DFT results

[DFT-r2SCAN] Y3TeSe3 in I4132: enthalpy of formation = -2.00 eV per atom